{"formula": "HfSiO4", "sg": "I41/amd", "case": "Ti on Hf's site next to a vacancy of Si, charge -3, spin 1/2, about Cs symmetry, nucleus: O with 2 Hf at 2.05 to 2.12 Å and 1 O at 2.21 Å, with the most spin", "xc": "PBEsol on HSE06 geometries", "a_iso(¹⁷O) [MHz]": -45.9, "¹⁷O anisotropic HFCC A_aniso (A∥ = A_iso + 2A_aniso) [MHz]": -113, "¹⁷O quadrupole coupling constant [MHz]": -12.2, "atomic spin population (Voronoi partitioning) [electrons]": 0.756}
{"formula": "Ir(111) with a quarter monolayer of O adsorbed at fcc hollows in a (2×2) pattern", "case": "surface Ir atom (bonded to 9 Ir, and to N of the adsorbate; 1.1 Å below the adsorbate-free surface's top heavy atom) beside intact adsorbed SiH3(NMe2), coverage 0.98 per nm²", "xc": "RPBE ΔSCF on r²SCAN+rVV10 geometries", "remark": "its lab check passed, but had no case like this; at best metastable, as a reacted form is lower", "Ir 4f7/2 core-level binding energy relative to EF (calibrated against one experimental peak) [eV]": 60.39, "Ir 4f7/2 chemical shift referenced to the substrate's own Ir 4f7/2 line [eV]": -0.42}
{"formula": "amorphous 10:1:1 indium-gallium-zinc oxide", "case": "metal with a share of the trapped electrons at an O vacancy holding one H (charge -1; with two electrons trapped on metals)", "xc": "r²SCAN ΔSCF", "remark": "not checked against measurements; a learned potential made the glass; without the cell's charged background, about 0.2 eV higher per unit of positive charge; most sites may ionize in a larger cell; some sites aren't minima in HSE06; some sites include a lasting rearrangement of the glass; most sites are probably less stable than at charge +1", "mean Ga 2p core-level binding-energy shift over 7 Ga sites (relative to the Ga mean in the defect-free film) [eV]": -0.40, "Ga 2p BE shift vs. the defect-free film's Ga mean (lowest of 7 Ga sites) [eV]": -0.67, "Ga 2p core-level shift (CLS) from the mean Ga 2p BE of the defect-free film, maximum across the 7 sites that are Ga [eV]": 0.05, "mean In 3d core-level binding-energy shift over 33 In sites (relative to the In mean in the defect-free film) [eV]": -0.32, "In 3d BE shift vs. the defect-free film's In mean (lowest of 33 In sites) [eV]": -1.03, "In 3d core-level shift (CLS) from the mean In 3d BE of the defect-free film, maximum across the 33 sites that are In [eV]": 0.08}
{"formula": "Mo(PF3)6 adsorbed on Mo(110) precovered with 3.4 I per nm²", "case": "1.75 nm² cell", "xc": "rev-vdW-DF2", "remark": "this method missed its lab check on clean surfaces; a ligand is bound by another atom than usual", "adsorption energy, with more negative values meaning stronger binding [eV]": -0.76}
{"formula": "layered hexagonal (held flat) Zn0.67Mg0.33O with Se on 8.33% of the anion sites", "case": "stress-free, one quasi-random Zn32Mg16O44Se4 cell", "xc": "DFT (PBEsol)", "remark": "not checked against measurements", "energy relative to the wurtzite phase [meV per formula unit]": 110.9}
{"formula": "a-Ga-Zn-O (cation ratio Ga:Zn = 1:2)", "case": "O atom (bonded to 1 Ga and 3 Zn at 1.88 to 2.04 Å), defect-free, quenched sample 6", "xc": "HSE06 on r²SCAN geometries", "remark": "such values missed their lab check; a learned potential made the glass", "oxygen-17 quadrupolar coupling C_Q [MHz]": -2.99}
{"formula": "diffusion of the N self-interstitial along the Σ5 (310)[001] symmetric tilt grain boundary in rock-salt TiN", "xc": "DFT (PBEsol)", "remark": "not checked against measurements", "segregation energy referenced to the identical defect in bulk TiN (negative values favor segregation) [eV]": -3.73}
{"formula": "SiC", "sg": "F-43m", "case": "interstitial F at the perfect screw dislocation, Burgers vector 1/2⟨110⟩, line along ⟨110⟩, core structure: glide set, reconstructed with a double period, one defect per 12.3 Å of line", "xc": "r2SCAN meta-GGA", "remark": "this method missed its lab check in Si", "Eb to the dislocation (Eb > 0 attractive), EF − E_VBM = 0.28 eV [eV]": 6.20, "Eb to the dislocation (Eb > 0 attractive), EF − E_VBM = 1.72 eV [eV]": 4.19}
{"formula": "amorphous 1:1:2 indium-gallium-zinc oxide", "case": "O atom (neighbours Zn at 1.96 Å (which has 4 O), Zn at 1.99 Å (3 O), Zn at 2.05 Å (4 O), In at 2.08 Å (6 O); 2.52 Å from the defect) at an O vacancy with one H 2.1 Å away (charge -1; as H on metal; the missing O was bonded to 2 Ga and 1 Zn; the metals nearest to the vacant site are Ga at 1.4 Å, Ga at 1.4 Å, Zn at 2.1 Å, In at 3.1 Å and Zn at 3.1 Å)", "xc": "LAK ΔSCF on r²SCAN geometries", "remark": "not checked against measurements; a learned potential made the glass; metals trap two of the electrons, and in HSE06 such forms are almost never as stable as charge +1; without the cell's charged background, about 0.2 eV higher per unit of positive charge", "core-electron binding energy shift ΔCEBE of O 1s from the O mean in the defect-free film [eV]": -1.02}
{"formula": "gaseous RhO2", "case": "name: rhodium dioxide", "xc": "G0W0@ωB97X-D3(BJ)//ωB97X-D3(BJ)", "remark": "not checked against measurements", "negative of the energy of occupied level 1 relative to vacuum, counted from the highest, degenerate levels grouped [eV]": 9.9, "negative of the energy of occupied level 2 relative to vacuum, counted from the highest, degenerate levels grouped [eV]": 11.5, "negative of the energy of occupied level 3 relative to vacuum, counted from the highest, degenerate levels grouped [eV]": 11.8, "negative of the energy of occupied level 4 relative to vacuum, counted from the highest, degenerate levels grouped [eV]": 12.2, "negative of the energy of occupied level 5 relative to vacuum, counted from the highest, degenerate levels grouped [eV]": 12.7, "negative of the energy of occupied level 6 relative to vacuum, counted from the highest, degenerate levels grouped [eV]": 13.0}
{"formula": "solid Y(hfac)3(C4H6N2)2 (C4H6N2 has SMILES Cn1ccnc1)", "case": "molecular crystal, space group C2/c, 2 formula units per primitive cell, hypothetical packing copied from the Dy analogue, an ordered model of a disordered crystal", "xc": "rev-vdW-DF2", "remark": "this method missed its lab check on differences between like compounds; probably too high, as the crystal has no thermal expansion or disorder; a very soft mode may overstate the entropy and pressure", "ΔS_subl (T = 298 K, P = 1 bar) [J/(mol K)]": 347}
{"formula": "zinc-blende boron monophosphide", "case": "Ir_B", "xc": "DD-RSH-CAM", "remark": "spin-orbit coupling matters here, and is left out; less sure for a partly filled d or f shell; a charge may not be stable", "(-/0) thermodynamic transition level above the valence band edge [eV]": 1.87, "(-/0) thermodynamic transition level below the conduction band edge [eV]": 0.09}
{"formula": "Ti substituting for Al at the Σ9 (221)[1-10] symmetric tilt grain boundary in CsCl-type RuAl", "case": "1.25 solute atoms per nm²", "xc": "LAK + Landauer transport", "remark": "the same calculation in r2SCAN missed its lab check on pure metals' clean boundaries; the solute hardly binds there; the solute's site lies off the boundary plane; may not be converged", "solute-induced increase in specific grain boundary resistance [fΩ m²]": 0.076, "resistance–area product (RA) [fΩ m²]": 0.976, "average reflection probability R [%]": 57.3, "Landauer conductance per unit cross-sectional area [×10¹⁵ S/m²]": 0.5873}
{"formula": "P-4m2 GaAlAs2 with 3.4×10²⁰ Cd atoms/cm³ occupying 3.12% of the Ga positions", "case": "ordered alloy, periodic array of neutral dopants, at the undoped r2SCAN lattice, no spin-orbit coupling", "xc": "r2SCAN meta-GGA", "remark": "the same calculation in HSE06 missed its lab check", "calculated band-gap change ΔEg for jellium hole doping of the pure host to the same carrier concentration [eV]": 0.007, "blue shift of the absorption edge of the undoped host at the same hole concentration in jellium [eV]": 0.173, "optical effective mass of the undoped host with the same number of holes in a jellium background [m₀]": 0.469, "unscreened plasma energy of the pristine host with as many holes and a uniform compensating background charge [eV]": 1.00}
{"formula": "insertion reaction ScCl3 + SiHCl → Sc(SiHCl2)Cl2 in the gas phase", "xc": "PW6B95-D3(BJ)//ωB97X-D3(BJ)", "remark": "the same calculation in ωB97M-V missed its lab check on transition metals' reaction enthalpies; a species has a lower isomer; the bond is only partly broken in the product", "ΔHr(T = 298 K) [kJ/mol]": -133.6}
{"formula": "amorphous 2:1:3 indium-gallium-zinc oxide", "case": "Zn atom (bonded to 4 O; 2.48 Å from the defect) at interstitial H (charge -1; as H on metal; nearest metals In at 1.8 Å, Zn at 2.4 Å, Zn at 2.5 Å, In at 2.8 Å and Zn at 3.0 Å)", "xc": "HSE06 on r²SCAN geometries", "remark": "such values missed their lab check; a learned potential made the glass; usually not the lowest form at this charge", "⁶⁷Zn quadrupole coupling C_Q (eQV_zz/h) [MHz]": 21.5}
{"formula": "borosilicate glass (Si30B8O72 model, Si:B = 15:4)", "case": "reaction B-O + HCl → B-Cl + H-O of one molecule with one B-O bond, at one 1.36 Å bond picked for a low transition state, with the attacked B bonded to 3 O, and the leaving O to 1 B and 1 Si at an angle of 138° to the bond", "xc": "PBE0-D3(BJ) on r²SCAN+rVV10 geometries", "remark": "barely checked against measurements; the glass is a bond-switching model; probably about 0.2 eV too low, to judge by coupled cluster on molecules; the attacked bond doesn't fully break", "relative TS energy ΔETS (w.r.t. the gas-phase reactant and guest-free glass) [eV]": 0.56, "activation barrier ΔE‡ referenced to the molecule's most stable precursor state at the bond [eV]": 0.98}
{"formula": "gaseous MoCp2Me2", "case": "name: bis(cyclopentadienyl)dimethylmolybdenum", "xc": "binary-encounter-Bethe (BEB) theory on G0W0 levels//ωB97X-D3(BJ)", "remark": "not checked against measurements", "peak total electron-impact ionisation cross-section [Å²]": 39.3, "electron kinetic energy at the ionisation cross-section peak (E_peak) [eV]": 68}
{"formula": "Ru/o-Hf0.5Zr0.5O2/Ru stack in short circuit ((111)-oriented Pca2_1 film, (0001)-oriented metal)", "case": "6 cation planes thick, ordered alloy, hcp Ru strained to fit the film, abrupt single-domain model, polarization counted from cubic fluorite, with Hf in place of all the outermost cations at its top interface, polarized away from the top interface, at the interface that the polarization points toward", "xc": "r²SCAN+rVV10", "remark": "not checked against measurements", "area-normalised count of contacts from film hafnium to electrode ruthenium [per nm²]": 13.3, "smallest interatomic separation between film-side Hf and electrode-side Ru [angstrom]": 2.99, "mean separation of film Hf and electrode Ru atoms in contact across the interface [angstrom]": 3.29}
{"formula": "the reaction IrF* → Ir* + F* on Al/Ir-terminated IrAl(110) precovered with 15.6 Al per nm²", "case": "1.02 nm² cell", "xc": "harmonic transition-state theory on optB88-vdW//rev-vdW-DF2", "remark": "the same calculation in rev-vdW-DF2 missed its lab check on clean surfaces' barriers; the surface itself rearranges; no saddle, as the path falls straight to the products", "log10 of the reverse reaction rate per site in s⁻¹ at unit coverages and 300 °C": 3.3}
{"formula": "amorphous In2O3", "case": "In atom (bonded to 5 O; 3.90 Å from the defect) at interstitial H (charge +1; as a hydroxyl; nearest metals In at 2.4 Å, In at 2.4 Å, In at 2.5 Å, In at 2.7 Å and In at 3.5 Å)", "xc": "HSE06 on r²SCAN geometries", "remark": "such values missed their lab check, which had only other elements; a learned potential made the glass; the structure isn't a minimum in HSE06", "C_Q (e²qQ/h) of ¹¹⁵In [MHz]": 203}
{"formula": "hafnium zirconate", "sg": "No. 7", "case": "H_i-W_Hf pair, net spin 2 μB at charge +1 and 1 μB at charge 0, in a metastable form at charge +1", "xc": "HSE06 hybrid DFT", "remark": "a lower electronic state was found; such energies were too low in their lab check", "E_abs for electron photoemission to the conduction band from q = 0 (vertical) [eV]": 5.06}
{"formula": "free-standing rs-ZnO(100) (bulk space group Fm-3m, thickness of 8 cation layers)", "case": "2×2 cell, with 2 H2O taken up on each face per 36 Å² cell", "xc": "PBEsol on r²SCAN+rVV10 geometries", "remark": "not checked against measurements", "E_rel (refs. bulk P63mc WZ and free H2O, 0 K) [meV per cation]": 244.1, "parent-phase energy above bulk wurtzite (P63mc) [meV per cation]": 226.5}
{"formula": "one Na atom on free-standing monolayer 1H-MoS2 with two S vacancies, one in each face and as close as they can be, at 4% biaxial tension", "case": "where it lands, in a periodic sheet of 79 atoms", "xc": "r²SCAN+rVV10", "HOMO energy relative to the vacuum level on the atom's side [eV]": -5.18, "absolute LUMO level on the vacuum scale, atom side [eV]": -4.59}